First-principles data

[r2SCAN] ordered Ga0.25Al0.75N (R3m), +2% biaxial strain in the (0001) plane: ΔE vs. the undeformed cell = 12.70 meV/atom, mean in-plane stress σ∥ (positive = tensile) = 9.459 GPa
[SOGGA11] Pt3TiSc2 (Immm): electronic density of states near the Fermi level (within about 0.2 eV) = 0.597 states/eV per atom
[Stillinger-Weber (force field)] ordered Hg0.2Zn0.8Se0.2Te0.8 (Cm): G_VRH = 21.82 GPa, modulus of elasticity (Hill average) = 58.05 GPa, Poisson's ratio from the Hill-averaged bulk and shear moduli = 0.331, longitudinal sound speed in the polycrystalline material = 3.726 km s⁻¹, polycrystalline transverse sound velocity = 1.875 km s⁻¹, Debye temperature from elastic wave velocities = 205.8 K
[PBEsol] NbNaCs2Se4 (I-42m): lowest optical-branch frequency at the BZ center (negative for an imaginary mode) = 32.98 1/cm, direction-averaged optical dielectric constant = 4.691, long-wavelength refractive index n∞ averaged over polarisation directions = 2.166, double refraction (ne − no) = -0.034
[r2SCAN] SrCa3Cu (Pm-3m): formation energy per atom = 0.00 eV/atom
[PBEsol] Cu2ZnY2Se5 (Cm): formation energy per atom = -0.92 eV/atom
[B3PW91] ordered Cd0.2Hg0.8S0.6Te0.4 (R3m): calculated energy band gap = 0.00 eV
[HSE06] CdHgZn2S4 (Cm), at 6 GPa (remark: without LO-TO splitting): highest phonon wavenumber at q = 0 (without LO–TO splitting) = 351 1/cm
[LDA] AgCaSeI (R-3m) (remark: without LO-TO splitting): highest phonon wavenumber at q = 0 (without LO–TO splitting) = 244 1/cm
[LAK] InLa (Imma): electronic density of states near the Fermi level (within about 0.2 eV) = 0.430 states/eV per atom, mean Fermi velocity ⟨vF⟩ = 5.313 10⁵ m/s
[BEEF-vdW] TiZnAg2Te4 (I-4): formation energy per atom = -0.32 eV/atom
[PBEsol] GaNiPdTi (F-43m), on the lattice of TiPdNiAl: total magnetic moment per atom = 0.00 μ_B/atom
[vdW-DF-cx] Lu3ScB8 (P6/mmm): electronic density of states near the Fermi level (within about 0.4 eV) = 0.292 states/eV per atom
[LDA] ordered BaZr0.5Ti0.5N2 (P4mm): G_VRH = 46.09 GPa, modulus of elasticity (Hill average) = 122.4 GPa, C11 = 190.1 GPa, C12 = 131.4 GPa, C13 = 81.28 GPa
[r2SCAN] ditantalum silicide (Ta2Si) (I4/mcm): cell parameter a = 6.172 Å, lattice constant c = 5.044 Å, mass per unit volume = 13.48 g cm⁻³, avg. NN distance rNN = 2.595 Å [observed: a = 6.157, c = 5.039 Å (Al2Cu type, tetragonal), density = 13.56 g/cm³ (Al2Cu type)]
[r2SCAN] RuTaAs (F-43m) (remark: without LO-TO splitting): highest phonon wavenumber at q = 0 (without LO–TO splitting) = 244 1/cm
[r2SCAN] Li4OI2 (I4/mmm): lowest optical-branch frequency at the BZ center (negative for an imaginary mode) = 60.59 1/cm, direction-averaged optical dielectric constant = 3.644, long-wavelength refractive index n∞ averaged over polarisation directions = 1.909, double refraction (ne − no) = -0.033
[r2SCAN] MgBePH (P3m1): atomic volume = 12.1 A^3/atom
[PBEsol] HfSi3C4 (Amm2): lowest optical-branch frequency at the BZ center (negative for an imaginary mode) = 130.4 1/cm, direction-averaged optical dielectric constant = 9.888, long-wavelength refractive index n∞ averaged over polarisation directions = 3.145
[PBEsol] Y2CS (R3m), -2.25% biaxial strain in the (11-20) plane: ΔE vs. the undeformed cell = 14.75 meV/atom, mean in-plane stress σ∥ (positive = tensile) = -5.580 GPa
[r2SCAN] PtV (Pm-3m): formation energy per atom = -0.38 eV/atom
[HISS+SOC] In3CuLa4 (Pmm2), +1% uniaxial strain along [010]: electronic density of states near the Fermi level (within about 0.2 eV) = 0.662 states/eV per atom
[HSE06] AlWTiC (P-3m1): calculated energy band gap = 0.00 eV
[r2SCAN] BeHg2CdTe4 (I-4): mass per unit volume = 6.781 g cm⁻³, avg. NN distance rNN = 2.608 Å, cell parameter a = 6.333 Å, lattice constant c = 12.62 Å, mean distance between the beryllium site and the 4 closest atoms = 2.468 Å